TiMoVO6 (P42nm) was studied in MACE-MPA-0 (machine-learned potential) (remark: doubtful: it relaxed to a cell whose proportions differ from the given one's by over 8%), where its compression modulus equals 216 GPa.